Benchmark for ErAl (Pbcm)

Density. In the lab it is 7.082 g/cm³ (X-ray density). Calculations give 7.13 g/cm³ with DFT-r2SCAN.